Simulation summary

the dissociation of adsorbed CH3OH into adsorbed CH2OH and H on CH3-precovered Ru(0001) (5.9 CH3 per nm²) (1.02 nm² cell) was studied in harmonic transition-state theory on rev-vdW-DF2 (remark: this method missed its lab check on clean surfaces' barriers), where its log₁₀ of the forward rate constant kf (s⁻¹) at 200 °C equals 5.8, its log₁₀ of the forward rate constant kf (s⁻¹) at 300 °C equals 6.9, its log₁₀ of the forward rate constant kf (s⁻¹) at 400 °C equals 7.7 and its log10 of the backward rate constant in site⁻¹ s⁻¹ at 300 °C and unit coverages equals 4.6.